According to DD-PBE0 on HSE06 geometries, a carbon vacancy in 4H-SiC (4H polytype, charge -1, spin 1/2, on the quasi-cubic site of C, about Cs symmetry) has a combined contribution of all carbon atoms to the net spin magnetisation of 0.30 electrons and a combined contribution of all silicon atoms to the net spin magnetisation of 0.70 electrons.
At the PBEsol on HSE06 geometries level, substitutional carbon on the nitrogen site adjacent to substitutional carbon on the nitrogen site in beta-Si₃N₄ (charge -1, spin 1/2, on the N site with 3 Si at a mean 1.73 Å and the N site with 3 Si at a mean 1.73 Å, about C3h symmetry) (remark: this charge is never the stable one) shows a combined contribution of all carbon atoms to the net spin magnetisation of 0.76 electrons, a combined contribution of all nitrogen atoms to the net spin magnetisation of 0.13 electrons and a combined contribution of all silicon atoms to the net spin magnetisation of 0.11 electrons.
At the DD-PBE0 on HSE06 geometries level, the nitrogen–vacancy centre in diamond (C) (charge -2, spin 1/2, about Cs symmetry) shows a combined contribution of all carbon atoms to the net spin magnetisation of 0.99 electrons and a combined contribution of all nitrogen atoms to the net spin magnetisation of 0.01 electrons.
According to DFT-HSE06, Ge on Si's site next to interstitial C in diamond cubic Si in Fd-3m (charge +1, spin 1/2, about Cs symmetry) (remark: sensitive to the k-mesh) has a combined contribution of all carbon atoms to the net spin magnetisation of 0.57 electrons, a combined contribution of all germanium atoms to the net spin magnetisation of 0.00 electrons and a combined contribution of all silicon atoms to the net spin magnetisation of 0.43 electrons.
At the DD-PBE0 on HSE06 geometries level, a carbon interstitial defect in quartz (SiO₂) in P3₂21, No. 154 (charge -1, spin 1/2, about C1 symmetry) shows a combined contribution of all carbon atoms to the net spin magnetisation of 0.64 electrons, a combined contribution of all oxygen atoms to the net spin magnetisation of 0.28 electrons and a combined contribution of all silicon atoms to the net spin magnetisation of 0.08 electrons.